First-principles data

When Ni(cyclo[C(CHCH3)CHCHCHCH]) adsorbed on Si-terminated NiSi2(111) is calculated with rev-vdW-DF2 (remark: a bond is so stretched that an adsorbate may be little more than its pieces), the net Bader charge on the adsorbate is -1.18 e, the work function change on adsorption (one adsorbate per 1.15 nm²) is -0.57 eV and the highest harmonic wavenumber of the adsorbate is 3130 cm-1. We ran DFT-r2SCAN on an O atom (neighbours Ga at 1.85 Å (which has 4 O), Ga at 1.86 Å (4 O), Zn at 2.22 Å (4 O), Zn at 2.24 Å (4 O); 2.52 Å from the defect) at an O vacancy holding one H (charge +1; as H on metal; the missing O was bonded to 1 Ga and 3 Zn; nearest metals Ga at 1.7 Å, Zn at 2.1 Å, Zn at 2.1 Å, Zn at 2.3 Å and Ga at 3.0 Å) in amorphous multicomponent oxide with In, Ga and Zn cations in a mole ratio of 1:3:2 (remark: such values missed their lab check; a learned potential made the glass) and found that its quadrupole coupling C_Q of ¹⁷O is 3.60 MHz and its field-gradient asymmetry η is 0.73. We ran transition-state theory on HSE06-D3(BJ)//r²SCAN+rVV10 on the reaction Cl* + aniline → NHPh* + HCl on Cl-terminated α-cristobalite SiO2(101) (4.9 Cl/nm²) (supercell area 1.63 nm², p_gas = 10 Pa) (remark: r2SCAN+rVV10 missed its lab check on sticking probabilities) and found that its log10 of the net rate per site in s⁻¹, ignoring competing reactions (150 °C) is -9.7, its log10 of the net rate per site in s⁻¹, ignoring competing reactions (250 °C) is -8.1, its log10 of the net rate per site in s⁻¹, ignoring competing reactions (350 °C) is -7.0 and its log10 of the net rate per site in s⁻¹, ignoring competing reactions (450 °C) is -6.2. When the gas-phase dissociative electron attachment e⁻ + Ir(Me-amd)2 → Ir(Me-amd) + Me-amd⁻ (Me-amd: N,N'-dimethylacetamidinato) is calculated with B2GP-PLYP-D3(BJ)//ωB97X-D3(BJ) (remark: not checked against measurements), the thermochemical threshold energy at 0 K is 3.37 eV. When the reaction Cl(g) → Cl(surface) on clean AlN(10-10) surface after uptake of 6.5 Cl atoms/nm² (in-plane supercell area: 0.93 nm2) is calculated with rev-vdW-DF2//r²SCAN+rVV10 (remark: not checked against measurements; a rebuilt layer, which a real surface needn't reach), the mean reaction energy (from zero up to this coverage) is -3.57 eV. When gaseous IrCp(C2H4)2 is calculated with PBE0-D3(BJ), the shortest Ir-C distance (centre to ligand) is 2.094 Å, the longest Ir-C distance (centre to ligand) is 2.259 Å, the intrinsic atomic orbital charge on the central Ir is 0.87 e and the Bader charge on the central Ir is 0.60 e. We ran ωB97M-V//ωB97X-D3(BJ) on gaseous SiCpMe (name: (cyclopentadienyl)(methyl)silicon) and found that its Si 3p share of the extra electron's orbital in the rearranged anion is 90 %, its C 2p share of the extra electron's orbital in the rearranged anion is 4 %, its H 1s share of the extra electron's orbital in the rearranged anion is 4 % and its root-mean-square radius of the extra electron's orbital in the rearranged anion is 2.1 Å. When a pseudomorphic Ni overlayer on bare TiN(111)-Ti is calculated with r²SCAN+rVV10, the biaxial misfit strain (positive if stretched) (against its own fcc (111)) is 21.9 %. We ran ωB97M-V//ωB97X-D3(BJ) on loss of neutral CO from Ni(C2H4)(CO)2⁻ to form Ni(C2H4)(CO)⁻ in the gas phase (remark: not checked against measurements; the double hybrid and the other functionals disagree) and found that its dissociation energy at 0 K is 1.29 eV. We ran DD-PBE0 on chlorine incorporated in place of oxygen in an amorphous oxide of In, Ga and Zn in the atomic ratio 5:1:6 (O site originally coordinated by Ga (1.82 Å) and two In (2.13 and 2.19 Å)) (remark: a learned potential made the glass; not checked against measurements; one site in one model) and found that its transition level below conduction band (+1/-1) is -1.20 eV. When C at an interstitial site in m-zirconium(IV) oxide (charge -1, spin 1/2, about C1 symmetry, nucleus: C with 1 O at 1.40 Å and 3 Zr at 2.19 to 2.47 Å, part of the defect and with the most spin) is calculated with DD-PBE0 on HSE06 geometries (remark: this charge is never the stable one), the isotropic ¹³C hyperfine coupling a is 32.4 MHz, the axial ¹³C hyperfine coupling b (A∥ = a + 2b) is 52.6 MHz and the net spin on the atom (in its Voronoi cell) is 0.558 electrons. We ran DD-PBE0 on HSE06 geometries on C on O's site in HfZrO4 (Pc) (polar orthorhombic phase, Hf and Zr in alternate (001) planes, charge -1, spin 1/2, on the O site with 2 Hf and 2 Zr at a mean 2.19 Å, about C1 symmetry, nucleus: O with 2 Hf at 2.08 to 2.11 Å and 1 Zr at 2.14 Å, 4.27 Å from the atom with the most spin) (remark: this charge is never the stable one) and found that its isotropic ¹⁷O hyperfine coupling a is -9.59 MHz, its axial ¹⁷O hyperfine coupling b (A∥ = a + 2b) is -2.76 MHz, its quadrupole coupling eQVzz/h of ¹⁷O is 1.75 MHz and its net spin on the atom (in its Voronoi cell) is 0.016 electrons.